Computed values

A freestanding 1.22-nm-thick (101)-oriented thin film of Al3Zr (I4/mmm) (D023, 25 atomic planes, Al on top and bottom, termination cut 0.49 Å over the next Al layer, 300 K, j ∥ [1-1-1]) was studied in PBEsol on rescaled r2SCAN geometries (remark: not checked against measurements), where its Sharvin conductance per unit width equals 4.49 G₀/nm, its specific ballistic conductance G_b/A equals 0.287 ×10¹⁵ S/m², its conductance per unit cross section relative to bulk in the ballistic limit equals 0.910 and its bulk-normalized conductivity (CRTA, same τ as bulk) equals 0.351.

Within rev-vdW-DF2, the band of the Zr-O stretch of OH bonded to Zr (mixed with the motion of the slab's own bonds; one mode per cell) at the reacting site after the step Zr-O-H* + HfCl4 → Zr-O-HfCl3* + HCl (earlier: ZrCl4 binds at O-H and loses Cl as HCl, then H2O replaces the grafted group's Cl with OH, releasing HCl (three times)) on low-cristobalite SiO2(101) (single-silanol coverage: 4.9 nm⁻²) (A_cell = 1.6 nm²) (remark: not checked against measurements; the product may have lower forms; less sure, as it couples to atoms that were held) is found to have an IR intensity per cell with the field normal to the surface of 0.0 km/mol.

Within PBEsol on rescaled r2SCAN geometries, bromine trapped by the titanium vacancy in TiAl3 (I4/mmm) (remark: not checked against measurements) is found to have a base-10 logarithm of the number of vacancies per host atom needed to bind half of the bromine atoms at 100 °C of -50.3, a base-10 logarithm of the number of vacancies per host atom needed to bind half of the bromine atoms at 400 °C of -27.9 and a base-10 logarithm of the number of vacancies per host atom needed to bind half of the bromine atoms at 800 °C of -17.6.

Cl at the Σ3 (111)[1-10] STGB in bcc W (areal solute density 1.44 atoms/nm²) was studied in PBEsol (remark: the same calculation in r2SCAN missed its lab check), where its segregation energy at the most favorable segregation site, referenced to the lowest-energy bulk W site (negative means segregation is favorable) equals -2.16 eV.

A Hf atom (in C8H23HfN4; bonded to 4 N, and to C of the surface) of reacted Hf(NMe2)4 (split into C8H23HfN4 (on C) and H (on C)) on symmetrically dimerized bare diamond(100)(2×1) surface (θ = 0.99 nm⁻²) was studied in HSE06 ΔSCF on r2SCAN+rVV10 geometries (remark: not checked against measurements; other products may be lower; less sure for a transition metal in a compound), where its Hf 4f7/2 CLS (reference: Hf bonded to 4 N in gas-phase TDMAHf) equals 0.39 eV.

A C atom (bonded to 1 H at 1.10 Å and 3 Si at 1.85 to 1.88 Å; bonded to the added H; 2.2 Å into the 4H-SiC from the interface) at a Si vacancy with added 2 H (charge -2; 2.2 Å into the 4H-SiC from the interface) in a stack of SiO2 on (11-20)-oriented SiC (4H polytype) was studied in HSE06 ΔSCF (remark: atoms' shifts narrowly missed their lab check; one small model of the interface), where its ΔE_B(C 1s) relative to the same atom in the defect-free system equals -1.23 eV.

Within harmonic transition-state theory on RPBE//rev-vdW-DF2, the reaction Mo(CH2CHCH2)Cp(CO)2* + O* → Mo(CH2CHCH2)(CO)2* + cyclo[CH(O)CHCHCHCH]* on Mo(321) (remark: the barrier may be far too high, as the path may not begin at the reactant's lowest pose; only an estimate, as no saddle converged) is found to have a 300 °C reverse rate constant per site at unit coverages, log10(k/s⁻¹) of -9.0.

The band of the Ru-O stretch of O bonded to Ru (one mode per cell) at the reacting site after the step RuO4 → RuO3* + O* on adsorbate-free Cu(111) (A_cell = 0.9 nm²) was studied in PBEsol (remark: such values missed their lab check in r2SCAN+rVV10; the product may have lower forms), where its harmonic wavenumber equals 947 cm⁻¹.

Within r2SCAN, an O atom (bonded to 1 In and 2 Ga; 3.01 Å from the defect) at interstitial H (charge +1; as a hydroxyl; nearest metals Zn at 2.6 Å, Ga at 2.8 Å, In at 2.8 Å, In at 2.8 Å and Ga at 2.9 Å) in amorphous oxide with a metal composition of In:Ga:Zn = 2:1:3 (remark: such values missed their lab check; a learned potential made the glass; includes a lasting rearrangement of the glass) is found to have an electric quadrupole coupling constant C_Q of the O-17 nucleus of 4.47 MHz and an EFG asymmetry parameter η of 0.68.

A Ga atom (bonded to 4 O; 3.84 Å from the defect) at interstitial H (charge -1; as H on metal; nearest metals Zn at 1.6 Å, Zn at 1.8 Å, Ga at 2.9 Å, Zn at 3.2 Å and Zn at 3.3 Å) in amorphous Ga-Zn oxide (Ga:Zn = 1:1) was studied in r2SCAN (remark: such values missed their lab check; a learned potential made the glass; usually not the lowest form at this charge), where its ⁷¹Ga C_Q equals -24.7 MHz and its EFG asymmetry parameter η equals 0.68.

A Si dangling bond (backed by two Si and one Ge, a model of the Pb1 centre) with added O near the interface of SiO2 on biaxially strained Si0.75Ge0.25(001) (in-plane lattice constant of Si) (1.0 Å from interface 1 on the Si0.75Ge0.25 side) was studied in HISS (remark: one site in one model; the site was built around H, so may be tight; a lower structure may be missing; the passivant also bonds to other atoms; not checked against measurements), where its energy required to remove the O atom to a free neutral atom at fixed defect charge -1 equals 7.14 eV and its O binding energy relative to the gas-phase atom (positive when bound, electron chemical potential at the Si0.75Ge0.25 CBM) equals 7.14 eV.

The Os_Ti defect in rutile (TiO2) (M_tot = 1 μ_B at q = +3, M_tot = 2 μ_B at q = +2) was studied in r2SCAN (remark: depends on the cell's size; from an extrapolated curve; such barriers missed their lab check, and real ones can be far lower), where its E_b,n (classical, CC diagram, q = +3 before capture) equals 0.34 eV.

The reaction H2Se(g) → SeH* + H* (dissociative adsorption) at neighbouring atoms of two dimers in one row (bare Ge and bare Ge) on clean germanium (001) surface with a 2×1 reconstruction (lateral cell area of 2.56 nm²) was studied in HSE06-D3(BJ)//r2SCAN+rVV10 (remark: not checked against measurements), where its ΔE_ads before reaction (negative if bound) equals -0.95 eV and its product energy referenced to the separated reactants equals -1.74 eV.

Within ωB97X-D3(BJ), the gas-phase abstraction SiH(N(CH3)2)3 + Br → Si(N(CH3)2)3 + HBr is found to have a reacting Si-H bond length in reactant 1 of 1.49 angstrom, a MBO of the reacting Si–H bond in reactant 1 of 0.97 and a Hirshfeld partial charge on the Si atom of the first reactant of 0.41 e.

The Co_Mg defect in rock-salt MgO (charge 0, spin 3/2, about D2h symmetry, nucleus: Co with 6 O at 2.12 to 2.13 Å, part of the defect and with the most spin) was studied in DD-PBE0 on HSE06 geometries (remark: transition-metal guests' couplings missed their lab check; the orbital term is left out, and may be large), where its A_iso(⁵⁹Co) equals -178 MHz and its anisotropic ⁵⁹Co hyperfine parameter b (A∥ = a + 2b) equals -31.4 MHz.

Within r2SCAN, an O atom (bonded to 1 In and 3 Zn at 1.92 to 2.08 Å) in amorphous ternary oxide containing indium and zinc in a mole ratio of 1 to 1 (pristine structure from quench run 5) (remark: such values missed their lab check; a learned potential made the glass) is found to have an electric quadrupole coupling constant C_Q of the O-17 nucleus of 3.36 MHz and an EFG asymmetry parameter η of 0.56.

Within rev-vdW-DF2, the band of the torsion of OH bonded to Mo (mixed with the bend of OH bonded to Mo; one mode per cell) at the reacting site after the step O-MoO2Cl* + H2O → O-MoO2(OH)* + HCl (earlier: MoO2Cl2 binds at O-H and loses Cl as HCl) on amorphous InGaZnO4 with a surface OH density of 6.9 nm⁻² (A_cell = 1.2 nm²) (remark: not checked against measurements; one small patch, and a learned potential made the glass; the product may have lower forms) is found to have an IR intensity per cell with the field normal to the surface of 25 km/mol.

AlN in the flat-layer P6_3/mmc-type hexagonal structure (planarity imposed), with Ca on 8.33% and Hf on 8.33% of cation sites (in-plane cell vectors of the wurtzite phase's (0001) plane scaled by -2% biaxial strain, one special quasi-random Al40Ca4Hf4N48 cell) was studied in HSE06 on r2SCAN+rVV10 geometries (remark: this method missed its lab check), where its calculated energy band gap (counting any defect levels) equals 3.1 eV.

Within PBEsol, perovskite BaZrO3 with 1 Zr replaced by Zn and 2 Ba by La in a supercell of 8 formula units (most stable configuration found, fully relaxed, P1 symmetry, pseudocubic a ≤ b ≤ c, clamped single-domain values at 0 K) (remark: the same calculation in r2SCAN+rVV10 missed its lab check; the cell is polar, so this may be a frozen ferroelectric's response) is found to have a directionally averaged static relative permittivity ε_r of 44.4, a static relative permittivity along the a axis of 42.2, a zero-frequency dielectric constant for E ∥ b of 46.4 and a static dielectric tensor component ε_cc of 44.6.

cyclo[CCCCHCH](ads) on Ti5Si3(0001), Si/Ti-terminated was studied in rev-vdW-DF2 (remark: the program warned about an electronic state), where its Bader charge on the adsorbate (net) equals -2.38 e, its Δφ on adsorption at 1.44 nm² per adsorbate equals -0.15 eV and its ω_max of the adsorbate (harmonic) equals 3121 cm⁻¹.

Within LDA, Pca2₁ Hf0.5Zr0.5O2 with Mg on 6.25% and W on 6.25% of the cation sites (zero pressure, one Hf14Zr14Mg2W2O64 SQS) (remark: not checked against measurements) is found to have a bulk modulus K (VRH) of 215 GPa and a G_VRH of 107 GPa.

The Ta_Hf-N_O complex in HfZrO4 (Pc) (polar orthorhombic phase, alternating Hf and Zr (001) planes, -2 charge state, 4-fold coordinated O site, C1 symmetry) was studied in PBEsol at r2SCAN's lattice, where its N-Ta bond distance at the defect site equals 1.980 angstrom.

The band of the antisymmetric N-H stretch of weakly hydrogen-bonded NH2 bonded to Si (one mode per cell) at the reacting site after the step N-H* + N-HfCl3* → (N)2HfCl2* + HCl (earlier: HfCl4 binds at N-H and loses Cl as HCl) on β-Si3N4(0001) surface terminated with 6.0 NH2 and 6.0 NH per nm² (A_cell = 1.5 nm²) was studied in r2SCAN+rVV10 (remark: the product may have lower forms), where its ⟨d⟩ of the stretching bonds equals 1.007 angstrom, its bond-parallel Cartesian force constant k_∥ between the two bonded atoms equals 42.8 eV/Å² and its H-bond length, H to Cl or N equals 2.42 angstrom.

Within rev-vdW-DF2, HCOO adsorbed on Rh(211) precovered with 1.7 (EtCp) per nm² (1.78 nm² cell) (remark: this method missed its lab check on clean surfaces; the clean surface's cell may differ in width) is found to have a shift in adsorption energy vs. the clean surface (positive if weaker) of -0.13 eV.